Calculated properties

| formula | symmetry | functional | result | experiment |
|---|---|---|---|---|
| ferrite (Fe) | - | r2SCAN meta-GGA | density 7.88 g/cm³; energy above competing phases 0 meV/atom; cohesive energy 4.66 eV/atom; states at Fermi level 0.73 per eV per atom | density 7.87 g/cm³ (α, bcc, 298 K), cohesive energy 406 kJ/mol, or 4.21 eV per atom (heat of atomization) |
| CrAl2C2 | C2 | r2SCAN meta-GGA | density 3.76 g/cm³; energy above competing phases 268 meV/atom; cohesive energy 5.08 eV/atom; states at Fermi level 0.10 per eV per atom | - |
| Fe₂Te | No. 193 | r2SCAN meta-GGA | density 6.96 g/cm³; energy above competing phases 75 meV/atom; cohesive energy 3.88 eV/atom; states at Fermi level 0.41 per eV per atom | - |
| TaMnGa₄Al₂ | No. 129 | r2SCAN meta-GGA | density 7.13 g/cm³; energy above competing phases 164 meV/atom; cohesive energy 3.80 eV/atom; states at Fermi level 0.30 per eV per atom | - |
| Ir3Se6Br2 | R-3 | r2SCAN meta-GGA | density 8.77 g/cm³; energy above competing phases 267 meV/atom; cohesive energy 3.74 eV/atom; states at Fermi level 0.16 per eV per atom | - |
| SmZrN₂ | No. 166 | GGA-PBEsol | density 8.28 g/cm³; energy above competing phases 43 meV/atom; states at Fermi level 0.22 per eV per atom | - |
| LaBiO₂S | No. 107 | r²SCAN+rVV10 | density 7.41 g/cm³; cohesive energy 5.38 eV/atom | - |
| BaCu₂TiS₄ | No. 57 | r²SCAN+rVV10 | density 4.21 g/cm³; energy above competing phases -24 meV/atom; cohesive energy 4.83 eV/atom | - |
| HgXe35 | P-6m2 | rev-vdW-DF2 | density 3.72 g/cm³; energy above competing phases 7 meV/atom | - |
| Sr₂Cu₂ZnO₂Te₂ | No. 139 | r2SCAN meta-GGA | density 6.41 g/cm³; energy above competing phases 55 meV/atom; cohesive energy 4.03 eV/atom | - |
| Cs₈Hf₂Zr₂Ti₁₁GeO₃₅Te | No. 1 | r2SCAN meta-GGA | density 4.36 g/cm³; energy above competing phases 44 meV/atom; cohesive energy 6.14 eV/atom | - |
| CaZnO₂ | No. 62 | r2SCAN meta-GGA | density 4.80 g/cm³; energy above competing phases 34 meV/atom; cohesive energy 4.69 eV/atom | - |
| Ta₆In₃C₄ | No. 160 | r2SCAN meta-GGA | density 12.70 g/cm³; energy above competing phases 21 meV/atom; cohesive energy 7.09 eV/atom; states at Fermi level 0.32 per eV per atom | - |
| LaNiN₃ | No. 12 | r2SCAN meta-GGA | density 4.97 g/cm³; energy above competing phases 45 meV/atom; cohesive energy 5.17 eV/atom | - |
| ScIn₂F₇ | No. 8 | r2SCAN meta-GGA | density 4.64 g/cm³; energy above competing phases 13 meV/atom; cohesive energy 4.69 eV/atom | - |
| B₆AsP₅ | No. 21 | r2SCAN meta-GGA | density 3.40 g/cm³; energy above competing phases 11 meV/atom; cohesive energy 5.16 eV/atom | - |